First-principles data

Q: What does GGA-PBEsol give for the fcc Cu Σ13 (431)[-111] symmetric tilt GB with Mg at the boundary (solute coverage of 1.02 nm⁻²) (remark: the same calculation in r2SCAN missed its lab check)?
A: The segregation energy from its most stable site in bulk Cu (negative if bound) (most stable site) is -0.79 eV.

Task: estimate the r2SCAN+rVV10 result for a rearranged form of amorphous InGaZnO4 with OH, after adsorbing 5.2 HCl per nm² (1.16 nm² cell) (remark: a rebuilt layer, which a real surface needn't reach; one patch of a glass that a learned potential made).
Answer: mean Bader charge after the modification (surface Zn bonded to 1 Cl of the added atoms) 1.29 e, mean length of the intact back bonds to O before the modification (surface Zn bonded to 1 Cl of the added atoms) 1.989 Å and mean length of the intact back bonds to O after the modification (surface Zn bonded to 1 Cl of the added atoms) 1.982 Å

Q: What does rev-vdW-DF2 give for an ordered monolayer of the phosphonic acid C4H11O3P (R-PO(OH)2 → RPO3H* + ½ H2, R = butyl) on clean β-Mo2N(001) slab (surface density 3.69 molecules per nm², 2 in each cell) (remark: this kind of calculation missed its lab check; r2SCAN+rVV10's magnetism here may be an artefact; protons moved, so the layer isn't quite the equation's product)?
A: The monolayer thickness (from the uncoated surface's top atom to the molecules', not counting H) is 5.9 Å.

Q: What does r2SCAN on r2SCAN+rVV10 geometries give for a surface Si atom (bonded to 3 O, and to O of the adsorbate; 1.6 Å below the adsorbate-free surface's top heavy atom) beside reacted O3 (split into H2NO (with NH2 from the slab, with no bond to the surface) and O2 (on Si)) on (101) surface of α-cristobalite SiO2 with NH2 at a coverage of 4.9 nm⁻² (adsorption density 0.61 nm⁻²) (remark: one of several forms of this termination; the surface is metastable, as it has a lower form; other products may be lower)?
A: The Bader charge of Si (ground state) is 3.21 e and the Bader charge of Si (with the core hole, counting its charge) is 3.46 e.

Task: estimate the r²SCAN result for an O atom (bonded to 1 Ga and 3 Zn; 2.89 Å from the defect) at interstitial H (charge -1; as H on metal; nearest metals Zn at 1.7 Å, Zn at 2.0 Å, Zn at 2.4 Å, Zn at 2.5 Å and Zn at 2.9 Å) in Ga-Zn-O in the amorphous phase (Ga:Zn at. ratio 1:5) (remark: such values missed their lab check; a learned potential made the glass; usually not the lowest form at this charge).
Answer: quadrupole coupling C_Q of ¹⁷O 3.22 MHz and field-gradient asymmetry η 0.62

Task: estimate the r2SCAN on HSE06 geometries result for Si_La–V_O in hexagonal lanthanum sesquioxide (charge 0, spin 1/2, on the O site with 4 La at a mean 2.39 Å, about Cs symmetry, nucleus: La with 6 O at 2.33 to 2.83 Å, 3.87 Å from the atom with the most spin) (remark: this charge is never the stable one).
Answer: net spin on the atom (in its Voronoi cell) 0.154 electrons

Task: estimate the PBEsol ΔSCF on r2SCAN+rVV10 geometries result for a Mo atom (bonded to 6 F, and to O of the surface) of intact adsorbed MoF6 on ZnO(10-10) (wurtzite), fluorinated, 11.9 F per square nanometre (adsorption density 0.75 nm⁻²) (remark: not checked against measurements; the surface is metastable, as it has a lower form; partly dissociated, with a bond stretched by over 18%; at best metastable, as a reacted form is lower; a bond of the surface opens; less sure, as electrons probably drifted into a level that the hole pulls down; less sure for a transition metal in a compound).
Answer: core-level Mo 3d5/2 binding-energy shift (relative to Mo bonded to 6 F in gaseous MoF6) -2.61 eV

Q: What does optB88-vdW on rev-vdW-DF2 geometries give for an ordered monolayer of the carboxylic acid C7H5F9O2 (R-COOH → RCOO* + ½ H2, R = 1H,1H,2H,2H-perfluorohexyl) on bare Ru(0001) (3.17 molecules per nm², 2 per cell) (remark: not checked against measurements; noisy by about 0.05 eV)?
A: The work function of the uncoated surface is 5.32 eV.

Q: What does RPBE ΔSCF on r2SCAN+rVV10 geometries give for a surface Pd atom (bonded to H and 9 Pd, and to Si of the adsorbate; 0.1 Å above the adsorbate-free surface's top heavy atom) beside reacted SiH4 (split into SiH (on Pd) and 3 × H (on Pd)) on clean Pd(111) surface (adsorption density 0.95 nm⁻²) (remark: its lab check passed, but had no case like this; other products may be lower)?
A: The core-level Pd 3d5/2 binding energy (from the Fermi level, calibrated to one measured line) is 336.01 eV and the core-level Pd 3d5/2 binding-energy shift (relative to the substrate's own line) is 0.93 eV.

Q: What does LAK on r2SCAN geometries give for an O atom (bonded to 4 In; 3.87 Å from the defect) at interstitial H (charge -1; as a hydroxyl; nearest metals In at 2.6 Å, In at 2.7 Å, In at 2.8 Å, In at 3.5 Å and In at 3.6 Å) in amorphous form of In2O3 (remark: such values missed their lab check; a learned potential made the glass; the structure isn't a minimum in HSE06; it may ionize in a larger cell; metals trap two of the electrons, and in HSE06 such forms are almost never as stable as charge +1; includes a lasting rearrangement of the glass)?
A: The quadrupole coupling C_Q of ¹⁷O is 2.11 MHz.

Task: estimate the r2SCAN+rVV10 + transition-state theory with a kT/h prefactor result for an O vacancy near the interface of amorphous SiO2 on β-Ga2O3(-201) (1.7 Å into the β-Ga2O3 from interface 1, total charge 0, reaction: the O vacancy + H2 → 2 H on its cations) (remark: one path at one site in one model; not checked against measurements).
Answer: log10 of the zero-point-corrected reverse rate per second (at 125 °C) -11.4 and log10 of the zero-point-corrected reverse rate per second (at 400 °C) -1.2

Task: estimate the optB88-vdW//rev-vdW-DF2 result for SiCl3CH3 on the (0001) surface of cobalt (remark: the same calculation in rev-vdW-DF2 missed its lab check).
Answer: adsorption energy (negative if bound) -0.58 eV and formation energy (against CH4(g), SiH4(g), HCl(g) and H2(g)) -3.04 eV

Task: estimate the DD-PBE0 on HSE06 geometries result for the point defect Pt_Si in 4H-carborundum (4H polytype, charge -1, spin 3/2, on the hexagonal site of Si, about C3v symmetry, nucleus: C with 4 Si at 1.87 to 1.89 Å, 4.77 Å from the atom with the most spin, mean of 9 alike).
Answer: isotropic ¹³C hyperfine coupling a 5.89 MHz, axial ¹³C hyperfine coupling b (A∥ = a + 2b) 1.05 MHz and net spin on the atom (in its Voronoi cell) 0.028 electrons

Task: estimate the r²SCAN result for an O atom (bonded to 3 In at 2.05 to 2.14 Å) in amorphous In-Ga-Zn oxide (In:Ga:Zn = 2:1:3) (defect-free, quenched sample 7) (remark: such values missed their lab check; a learned potential made the glass).
Answer: quadrupole coupling C_Q of ¹⁷O 3.49 MHz and field-gradient asymmetry η 0.57

Q: What does r2SCAN ΔSCF on r2SCAN+rVV10 geometries give for a Si atom (in a molecule with no bond to the surface; bonded to 3 H and N; one of 3 alike) of intact adsorbed trisilylamine on amorphous Al2O3 with 7.2 OH per nm² (coverage 0.90 per nm²) (remark: not checked against measurements; one small patch, and a learned potential made the glass; the surface is metastable, as it has a lower form)?
A: The core-level Si 2p3/2 binding-energy shift (relative to Si bonded to 3 H and N in gaseous SiH3(NSi2H6)) is -1.31 eV, the initial-state part of the Si 2p3/2 shift (relative to Si bonded to 3 H and N in gaseous SiH3(NSi2H6)) is -0.33 eV and the final-state (screening) part of the Si 2p3/2 shift (relative to Si bonded to 3 H and N in gaseous SiH3(NSi2H6)) is -0.98 eV.

Q: What does rev-vdW-DF2 give for the reaction HCOOH* → HCOO* + H* on Ir(111) precovered with 1.2 (EtCp) per nm² (1.61 nm² cell) (remark: this method missed its lab check on clean surfaces' barriers; any barrier to entering the layer is left out)?
A: The energy of the transition state relative to the gas-phase reactant is -0.47 eV.

Task: estimate the r²SCAN result for Mn in place of Al at the coincident-lattice interface between the Al-terminated (001) face of θ-CuAl2 and the Ta-terminated (0001) face of WC-type TaN (A = 1.08 nm² per solute, coincidence lattice of 3:15 surface meshes, azimuthal rotation 15°, TaN strained by 0.1% and -3.7%) (remark: not checked against measurements; an idealized interface, with no sites tried inside the TaN; the fracture surfaces are metastable; the host has moments that may be an artifact; the conductor would break within itself first).
Answer: free-surface segregation energy from a substitutional site in bulk CuAl2 (negative if bound) (solute on the TaN fracture surface) -0.09 eV

Task: estimate the ωB97M-V/SMD//B3LYP-D4 result for the cleavage of the Ge–H bond in the SiGe cluster model Ge(GeH3)(SiH3)2-H by aqueous F⁻ (3 additional explicit water molecules, 1 M etchant, direct pathway without adduct formation) (remark: this method missed its lab check).
Answer: Gibbs energy of the reactant complex relative to the separated reactants (25 °C) 35.1 kJ/mol, Gibbs energy of the transition state relative to the separated reactants (Ge-F forms, Ge-H breaks and H transfer, 25 °C) 181.4 kJ/mol and Gibbs energy of the product complex relative to the separated reactants (25 °C) 53.8 kJ/mol

Task: estimate the r²SCAN result for an O atom (bonded to 4 In; 3.70 Å from the defect) at interstitial H (charge -1; as a hydroxyl; nearest metals In at 2.5 Å, In at 2.7 Å, In at 2.8 Å, In at 3.2 Å and In at 3.3 Å) in In-Ga-Zn oxide (amorphous, 4:1:1 metal atomic ratio) (remark: not checked against measurements; a learned potential made the glass; metals trap two of the electrons, and in HSE06 such forms are almost never as stable as charge +1; includes a lasting rearrangement of the glass; without the cell's charged background, about 0.2 eV higher per unit of positive charge; with the core hole its sign may differ).
Answer: initial-state O 1s binding-energy shift (relative to its element's mean in the defect-free film) -0.20 eV and initial-state O 1s binding-energy shift (relative to the same atom without the defect) -0.14 eV

Task: estimate the rev-vdW-DF2 result for the reaction Al(CH3CH(CH2)CH3)2(CH3O)* → Al(CH3CH(CH2)CH3)2* + CH3O* on Al-terminated D023-ZrAl3(110).
Answer: Al-O distance in the transition state (breaking bond) 3.01 Å, magnitude of the transition state's imaginary frequency (rigid slab) 79 cm-1, net Bader charge on the adsorbate in the transition state -1.30 e and zero-point correction to the forward barrier -0.03 eV

Task: estimate the PBEsol ΔSCF on r2SCAN+rVV10 geometries result for an F atom (bonded to S, and to Zr of the surface) of intact adsorbed SF6 on hydroxylated (-111) surface of monoclinic ZrO2 with 4.5 bridging OH groups per nm² (adsorption density 0.75 nm⁻²) (remark: its lab check passed, but had no case like this; less sure, as electrons probably drifted into a level that the hole pulls down).
Answer: core-level F 1s binding energy (from the vacuum level of the adsorbate-free surface, calibrated to one measured line) 693.55 eV

Q: What does r2SCAN+rVV10//rev-vdW-DF2 give for the reaction SiH3CH3* → SiH2CH3* + H* on Ni-terminated δ-Ni2Si(100) (axes b < a < c) precovered with 13.4 Si per nm² (lateral cell area: 1.05 nm²) (remark: not checked against measurements; the surface itself rearranges)?
A: The reaction energy (each species adsorbed separately) is -1.84 eV.

Q: What does r²SCAN give for Co_i in amorphous ZrO2 (charge state +1, averaged over the lowest-energy site in each cell) (remark: this method missed its lab check; a learned potential made the glass)?
A: The distance from Co to its nearest atom is 1.97 Å.

Task: estimate the r2SCAN ΔSCF on r2SCAN+rVV10 geometries result for a C atom (in C3H11AlN; bonded to 3 H and N; one of 3 alike) of reacted AlH3(NMe3) (split into C3H11AlN (on Mo) and H (on Mo)) on clean Mo(110) surface (adsorption density 0.89 nm⁻²) (remark: not checked against measurements; other products may be lower; the hole is probably overscreened in this small cell; a charge-transfer final state, so the main line may lie higher).
Answer: core-level C 1s binding-energy shift (relative to C bonded to 3 H and N in gaseous AlH3(NMe3), after adding the adsorbate-free surface's work function) 0.06 eV and final-state (screening) part of the C 1s shift (relative to C bonded to 3 H and N in gaseous AlH3(NMe3), after adding the adsorbate-free surface's work function) -1.61 eV

Task: estimate the DD-r2SCAN result for Y on Sn's site in rutile SnO2 in P42/mnm (net spin 2 μB at charge +1 and 1 μB at charge 0).
Answer: transition level above valence band (+1/0) 0.96 eV and transition level below conduction band (+1/0) 3.03 eV

Task: estimate the transition-state theory on HSE06//r2SCAN+rVV10 with r2SCAN+rVV10's prefactor result for an individual chromium atom adsorbed on Si(111) whose outermost atoms are each terminated by one fluorine atom (remark: the same calculation in r2SCAN+rVV10 missed its lab check on barriers; the program warned about an electronic state; an idealized termination; only a scale, as the barrier is under 3 kT).
Answer: rate per path of hopping in the easiest direction (250 °C) 3.2e+11 s⁻¹ and rate per path of hopping in the easiest direction (400 °C) 5.5e+11 s⁻¹

Q: What does DD-PBE0 on HSE06 geometries give for interstitial C in diamond-cubic Ge in Fd-3m (at the measured lattice, charge +1, spin 1/2, about C2v symmetry, nucleus: Ge with 4 Ge at 2.44 to 2.45 Å, 7.31 Å from the atom with the most spin, mean of 4 alike)?
A: The net spin on the atom (in its Voronoi cell) is 0.005 electrons.

Q: What does r2SCAN on HSE06 geometries give for C_N–S_N in c-boron nitride (charge +1, spin 1/2, about Cs symmetry, nucleus: B with 2 N at 1.52 Å, 1 C at 1.57 Å and 1 S at 1.81 Å, 1.57 Å from the atom with the most spin) (remark: in a test radical the isotropic part was over 25% off the all-electron value)?
A: The isotropic ¹¹B hyperfine coupling a is 13.8 MHz and the axial ¹¹B hyperfine coupling b (A∥ = a + 2b) is 5.14 MHz.

Task: estimate the B3LYP-D4/C-PCM result for the third intermediate in the aqueous cleavage of the Si-O bond of SiF3-OSn(OH)3 (a cluster model of a silicate of Sn) by OH⁻ (3 further explicit waters, etchant at 1 mol/L, associative path; at this point: adduct).
Answer: Si-O distance (bond to the leaving group) 1.810 Å

Q: What does rev-vdW-DF2 give for a bilayer of GaSe-type GaInSe2 (Se-In-Ga-Se from the bottom) on SnSe2 in AbC AbbA stacking (registry given bottom first, anions in caps, strained to a shared lattice constant a) (remark: not checked against measurements)?
A: The electrostatic potential step (vacuum above minus below) is 312.6 mV, the interlayer shear mode of rigid layers is 15.5 cm-1 and the interlayer breathing mode of rigid layers is 24.7 cm-1.

Task: estimate the r2SCAN+rVV10 on rescaled PBEsol geometries result for the solute Mo on the (110) surface of W in Im-3m (unreconstructed, with the step along [1-11], on the vicinal (5 4 -1) surface with terraces 11.6 Å wide, one Mo per 8.2 Å of step, with Mo as an adatom on the terrace).
Answer: magnetic moment of Mo 0.0 μB

Task: estimate the ωB97M-V/SMD//B3LYP-D4 with no outer waters result for aqueous [Ca(NO3)(OH)(H2O)5] (distorted pentagonal bipyramidal, singlet, ligand bound by 1 O; ligand, in any protonation state: nitrate).
Answer: intrinsic atomic orbital charge on Ca 1.77 e, intrinsic atomic orbital charge on the NO3 ligand -0.89 e, mean intrinsic atomic orbital charge per water ligand -0.01 e, intrinsic atomic orbital charge on the hydroxide ligand -0.82 e and intrinsic atomic orbital charge on the most positive H 0.429 e